compound & symmetry & system & theory & result \\
\hline
Ca2RhF8 & C2/m & (100) surface, 9.0 Å film & HSE06 hybrid DFT & calculated bandgap energy 2.23 eV \\
LaPdZnGe$_2$ & I$\bar{4}$m2, No. 119 & Ga on the Zn site (Ga$_{\mathrm{Zn}}$), 1-in-5 replacement & r2SCAN meta-GGA & electronic DOS in a window of about ±0.4 eV centered on the Fermi energy 0.229 states/eV per atom \\